Calculated properties

formula & system & functional & remark & mean travel of the anions relative to the cations [Å] & effective charge of an anion over its travel [e] \\
\hline
Sc/Ta co-substituted Pca2₁ ZrO$_{2}$ (Sc on 3.12% of cation sites, Ta on 3.12% of cation sites) & stress-free cell, one SQS of composition Zr$_{30}$ScTaO$_{64}$, uniform +P to -P reversal, polar ↔ spacer layers & r²SCAN+rVV10 & - & 0.573 & -1.97 \\
polar o-ZrO$_{2}$ with 6.25% of the cations replaced by Y and 1.56% of the O sites left vacant as compensation & (001) film with ε$_{xx}$ = ε$_{yy}$ = -1% in the film plane, one Zr$_{30}$Y$_{2}$O$_{63}$ SQS supercell, all polar units switched together via the tetragonal phase & r²SCAN+rVV10 & - & 0.541 & -2.01 \\
polar orthorhombic (Pca21) ZrO2 with Sc on 6.25% of the cation sites and Ta on 6.25% of the cation sites & stress-free, one quasi-random Zr28Sc2Ta2O64 cell, uniform polarization reversal through the tetragonal structure & r²SCAN+rVV10 & - & 0.573 & -1.97 \\
polar o-Hf$_{0.5}$Zr$_{0.5}$O$_{2}$ with 3.12% of the cations replaced by Ca and 1.56% of the O sites left vacant as compensation & (001) film with ε$_{xx}$ = ε$_{yy}$ = -3% in the film plane, one Zr$_{16}$Hf$_{15}$CaO$_{63}$ SQS supercell, all polar units switched together via the tetragonal phase & r²SCAN+rVV10 & - & 0.567 & -2.07 \\
Gd–Sc co-doped polar o-phase ZrO$_{2}$ (Pca2_1) with Gd on 6.25% and Sc on 6.25% of cation sites, compensated by vacancies on 3.12% of O sites & cell relaxed to zero stress, single Zr$_{28}$Gd$_{2}$Sc$_{2}$O$_{62}$ SQS, all units switched together through Pbcm, oxygen penetrating the cation planes & r²SCAN+rVV10 & a more distorted form of the stress-free polar phase is lower & 0.773 & -2.00 \\
wurtzite Al0.83Sc0.17N with La on 8.33% of the cation sites & stress-free, one quasi-random Al36Sc8La4N48 cell, uniform polarization reversal through the layered hexagonal structure & r²SCAN+rVV10 & - & 1.138 & -2.98 \\
Gd/Ta co-substituted Pca2₁ Hf$_{0.5}$Zr$_{0.5}$O$_{2}$ (Gd on 3.12% of cation sites, Ta on 3.12% of cation sites) & cell relaxed to zero stress, single Hf$_{15}$Zr$_{15}$GdTaO$_{64}$ SQS, all units switched together through Pbcm, oxygen penetrating the cation planes & r²SCAN+rVV10 & - & 0.693 & -2.03 \\
Pca2₁ HfO$_{2}$ with 6.25% Ti on the cation sites & ε = +1% (biaxial), (111) film, Hf$_{30}$Ti$_{2}$O$_{64}$ SQS supercell, uniform P reversal, oxygen moving across the cation planes via a Pbcm structure & r²SCAN+rVV10 & - & 0.720 & -2.04 \\
Pca2₁ ZrO$_{2}$ with 6.25% Ge on the cation sites & biaxially strained (0%) (111) film, single Zr$_{30}$Ge$_{2}$O$_{64}$ SQS, coherent polarization reversal by exchange of the polar and nonpolar spacer layers & r²SCAN+rVV10 & - & 0.472 & -1.94 \\
polar o-HfO$_{2}$ with 6.25% of the cations replaced by Mn and 3.12% of the O sites left vacant as compensation & σ = 0, Hf$_{30}$Mn$_{2}$O$_{62}$ SQS (one configuration), homogeneous P reversal through P4_2/nmc & r²SCAN+rVV10 & - & 0.512 & -1.94 \\
wurtzite-type GaN with lutetium substituted on 16.7% of the cation sites & (0001) thin film, in-plane biaxial strain -1%, one Ga$_{40}$Lu$_{8}$N$_{48}$ quasirandom supercell, homogeneous ferroelectric switching along the path through the planar h-BN-like configuration & r²SCAN+rVV10 & - & 1.289 & -2.95 \\
polar o-HfO$_{2}$ with 6.25% of the cations replaced by Al and 1.56% of the O sites left vacant as compensation & (001) film with ε$_{xx}$ = ε$_{yy}$ = -3% in the film plane, one Hf$_{30}$Al$_{2}$O$_{63}$ SQS supercell, all polar units switched together via the tetragonal phase & r²SCAN+rVV10 & - & 0.529 & -2.06 \\
polar orthorhombic (Pca21) HfO2 with V on 6.25% of the cation sites and N on 3.12% of the anion sites & stress-free, one quasi-random Hf30V2O62N2 cell, uniform polarization reversal with oxygen crossing the cation planes, through Pbcm & r²SCAN+rVV10 & - & 0.717 & -2.06 \\
Pca2₁ Hf$_{0.5}$Zr$_{0.5}$O$_{2}$ with 6.25% Ce on the cation sites & ε = -2% (biaxial), (001) film, Hf$_{15}$Zr$_{15}$Ce$_{2}$O$_{64}$ SQS supercell, uniform P reversal, oxygen moving across the cation planes via a Pbcm structure & r²SCAN+rVV10 & - & 0.705 & -1.98 \\
ZnO in the wurtzite structure with 2.08% of its O atoms removed without charge compensation & homogeneous ferroelectric switching via the layered hexagonal (h-BN-like) state, Zn$_{48}$O$_{47}$ supercell, zero external stress & r²SCAN+rVV10 & - & 1.249 & -2.04 \\
polar o-HfO$_{2}$ with 3.12% of the cations replaced by Ba and 1.56% of the O sites left vacant as compensation & ε = +2% (biaxial), (111) film, Hf$_{31}$BaO$_{63}$ SQS supercell, uniform P reversal, oxygen moving across the cation planes via a Pbcm structure & r²SCAN+rVV10 & - & 0.725 & -2.05 \\
polar o-ZrO$_{2}$ with 3.12% of the cations replaced by Mg and 1.56% of the O sites left vacant as compensation & biaxially strained (+3%) (111) film, single Zr$_{31}$MgO$_{63}$ SQS, coherent polarization reversal by exchange of the polar and nonpolar spacer layers & r²SCAN+rVV10 & the polar phase is strongly distorted & 0.431 & -1.96 \\
ZrO$_{2}$ (Pca2₁) & (111) film, ε$_{biax}$ = +2%, homogeneous ferroelectric switching with a tetragonal intermediate structure & r²SCAN+rVV10 & - & 0.527 & -1.96 \\
Pca2₁ HfO$_{2}$ with 3.12% C on the cation sites & stress-free cell, one SQS of composition Hf$_{31}$CO$_{64}$, uniform +P to -P reversal, polar ↔ spacer layers & r²SCAN+rVV10 & - & 0.514 & -1.93 \\
Ca-Ti co-doped wurtzite AlN with 8.33% Ca and 8.33% Ti on the cation sites & stress-free, one Al$_{40}$Ca$_{4}$Ti$_{4}$N$_{48}$ SQS, homogeneous ferroelectric reversal along the path through the layered-hexagonal nonpolar reference & r²SCAN+rVV10 & - & 1.154 & -3.01 \\
Pca2₁ Hf$_{0.5}$Zr$_{0.5}$O$_{2}$ with 6.25% Te on the cation sites & σ = 0, Hf$_{15}$Zr$_{15}$Te$_{2}$O$_{64}$ SQS (one configuration), homogeneous P reversal through P4_2/nmc & r²SCAN+rVV10 & - & 0.559 & -1.88 \\
polar Pca2₁ Hf$_{0.5}$Zr$_{0.5}$O$_{2}$ with cation-site Nb and anion-site N fractions of 6.25% and 3.12% respectively & stress-free cell, one SQS of composition Hf$_{15}$Zr$_{15}$Nb$_{2}$O$_{62}$N$_{2}$, uniform +P to -P reversal, polar ↔ spacer layers & r²SCAN+rVV10 & - & 0.573 & -1.99 \\
Hf$_{0.5}$Zr$_{0.5}$O$_{2}$ in the polar orthorhombic Pca2_1 structure with Al replacing 6.25% of the cations and O vacancies on 1.56% (compensating) and 1.56% (uncompensated) of the O sites & cell relaxed to zero stress, single Hf$_{15}$Zr$_{15}$Al$_{2}$O$_{62}$ SQS, all units switched together through Pbcm, oxygen penetrating the cation planes & r²SCAN+rVV10 & - & 0.750 & -2.03 \\
Pca2₁ HfO$_{2}$ with 18.8% Ti on the cation sites & σ = 0, Hf$_{26}$Ti$_{6}$O$_{64}$ SQS (one configuration), homogeneous P reversal through P4_2/nmc & r²SCAN+rVV10 & the tetragonal structure is distorted & 0.550 & -1.96 \\
polar orthorhombic (Pca21) Hf0.5Zr0.5O2 with La on 3.12% of the cation sites and Ta on 3.12% of the cation sites & stress-free, one quasi-random Hf15Zr15LaTaO64 cell, uniform polarization reversal with oxygen crossing the cation planes, through Pbcm & r²SCAN+rVV10 & - & 0.700 & -2.03 \\
Pca2₁ ZrO$_{2}$ with 3.12% Si on the cation sites & σ = 0, Zr$_{31}$SiO$_{64}$ SQS (one configuration), homogeneous P reversal through P4_2/nmc & r²SCAN+rVV10 & - & 0.513 & -1.96 \\
Hf$_{0.5}$Zr$_{0.5}$O$_{2}$ (Pca2₁) & (001) film with ε$_{xx}$ = ε$_{yy}$ = -3% in the film plane, one Hf$_{16}$Zr$_{16}$O$_{64}$ SQS supercell, all polar units switched together via the tetragonal phase & r²SCAN+rVV10 & - & 0.622 & -2.06 \\
wurtzite AlN with In on 8.33% of the cation sites & (0001) film at +1% biaxial strain, one quasi-random Al44In4N48 cell, uniform polarization reversal through the layered hexagonal structure & r²SCAN+rVV10 & - & 1.161 & -3.00 \\
polar Pca2₁ ZrO$_{2}$ with cation-site Ga and anion-site F fractions of 3.12% and 1.56% respectively & stress-free cell, one SQS of composition Zr$_{31}$GaO$_{63}$F, uniform +P to -P reversal, polar ↔ spacer layers & r²SCAN+rVV10 & - & 0.545 & -1.95 \\
Mg-Sn co-doped wurtzite AlN with 12.5% Mg and 12.5% Sn on the cation sites & stress-free, one Al$_{36}$Mg$_{6}$Sn$_{6}$N$_{48}$ SQS, homogeneous ferroelectric reversal along the path through the layered-hexagonal nonpolar reference & r²SCAN+rVV10 & - & 1.191 & -2.99 \\
wurtzite AlN with In on 16.7% of the cation sites & (0001) film at -1% biaxial strain, one quasi-random Al40In8N48 cell, uniform polarization reversal through the layered hexagonal structure & r²SCAN+rVV10 & - & 1.255 & -2.94 \\
polar Pca2₁ ZrO$_{2}$ with cation-site Sc and anion-site F fractions of 12.5% and 6.25% respectively & cell relaxed to zero stress, single Zr$_{28}$Sc$_{4}$O$_{60}$F$_{4}$ SQS, all units switched together through Pbcm, oxygen penetrating the cation planes & r²SCAN+rVV10 & - & 0.702 & -1.88 \\